{"compound": "a free-standing (111) film of 3 cation layers cut from polar orthorhombic (Pca21) HfO2", "system": "polar axis c, with 1 × (OH⁻ added on the positive face and H⁺ added on the negative face) per 45 Å² cell", "method": "r2SCAN+rVV10", "remark": "not checked against measurements", "surface stress σs parallel to the 7.11 Å side of the cell (+ tensile, − compressive) [N/m]": 5.45, "surface stress in the in-plane direction orthogonal to the 7.11 Å edge of the surface cell (positive values tensile) [N/m]": 3.01, "shear surface stress abs(f12) (axis 1 along the 7.11 Å lattice vector) [N/m]": 0.11}